Computed values

[GGA-PBEsol] Ag9AuSn4 [#2], short dopant–dopant distance: DOS near E_F (about ±0.4 eV) = 0.305 states/eV per atom, energy change ΔE on forming the pair from isolated defects = 0.034 eV
[r2SCAN+SOC] Ti3InN2 [P63/mmc]: DOS near E_F (about ±0.4 eV) = 0.510 states/eV per atom
[HSE] AgInZr6 [#200], V(In)^×, supercell of 32 atoms: DOS near E_F (about ±0.4 eV) = 0.812 states/eV per atom
[HSE] Sc7Si16W [#9], two solute atoms far from each other: DOS near E_F (about ±0.4 eV) = 0.254 states/eV per atom